Calculated properties

hafnium tantalum carbide HfTa<sub>3</sub>C<sub>2</sub> in P-3m1, (10-11) facet by r2SCAN meta-GGA -> surface energy per unit area 2.81 J m⁻²
K2Sb4S7 in C2/c, (100) surface by r²SCAN+rVV10 -> surface energy per unit area 0.33 J m⁻²
Sc3TlO in Pm-3m, (221) surface by r²SCAN+rVV10 -> surface energy per unit area 1.50 J m⁻²
scandium cobalt germanide ScCoGe in Pnma, (112) facet, spin polarisation off by GGA-PBEsol -> surface energy per unit area 1.88 J m⁻²
intermetallic PtSn<sub>4</sub> in Ccce, (010) facet by r2SCAN meta-GGA -> surface energy per unit area 0.44 J m⁻²
intermetallic Sr<sub>2</sub>Cd<sub>6</sub>In in P-3m1, (0001) facet by r2SCAN meta-GGA -> surface energy per unit area 0.66 J m⁻²
Cu2CdGeTe4 in I-42m, (001) surface by r²SCAN+rVV10 (remark: may be polar) -> surface energy per unit area 0.90 J m⁻²
Co3Ni13 in Im-3m, (211) surface by r²SCAN+rVV10 -> surface energy per unit area 2.84 J m⁻²
CaNiIn4 in Cmcm, (100) surface, no spin by r2SCAN meta-GGA -> surface energy per unit area 0.86 J m⁻²
Cs2NaInCl6 in Fm-3m, (111) surface by r2SCAN meta-GGA -> surface energy per unit area 0.23 J m⁻²
CuS2 in Pa-3, (210) surface by r2SCAN meta-GGA -> surface energy per unit area 0.43 J m⁻²
AsCuSiTi in P4/nmm, (001) facet by GGA-PBEsol -> surface energy per unit area 1.40 J m⁻²